Computed values

B2 FeSi, Sn replacing Fe (Sn_Fe), 1/16 substitution / r2SCAN meta-GGA / electronic density of states near the Fermi level (within about 0.4 eV) 0.399 states/eV per atom / spin polarisation of the electronic states near the Fermi level 36.31 % / total spin magnetic moment of the cell 1.931 Bohr magnetons / maximum site-projected spin moment 0.860 Bohr magnetons
MoCoNi2Si5 in I-4m2, No. 119, (100) slab, 5.6 Å slab / GGA-PBEsol / electronic density of states near the Fermi level (within about 0.2 eV) 0.702 states/eV per atom
Mg4Rh2AuCu in R-3m, No. 166, neutral Au vacancy (V_Au), supercell size: 32 atoms / r2SCAN+SOC / electronic density of states near the Fermi level (within about 0.4 eV) 0.358 states/eV per atom
ScCu2Si in Cmcm, No. 63, neutral Si vacancy (V_Si), 32 atoms per supercell, pure elements as reference / HSE06 hybrid DFT (remark: doubtful: it includes the strain energy of another functional's geometry) / formation energy E_f 1.95 eV
ordered W0.2Mo0.8Rh in P4/mmm, No. 123, Hf replacing Mo (Hf_Mo) (site 2 of 2), 25% Hf doping / GGA-PBEsol / electronic density of states near the Fermi level (within about 0.4 eV) 0.689 states/eV per atom
ordered Ba0.5Ca0.5AgZn in C2/m, No. 12 / r2SCAN meta-GGA / electronic density of states near the Fermi level (within about 0.4 eV) 0.619 states/eV per atom
ZnIn8 in I4/mmm, No. 139, (101) slab, 8.2 Å slab / r2SCAN meta-GGA (remark: doubtful) / electronic density of states near the Fermi level (within about 0.2 eV) 0.394 states/eV per atom
Ga2Al3N4P in I-4m2, As substituting for N (next to 4 Al), 1 in 20 / GGA-PBEsol / substitution energy 3.87 eV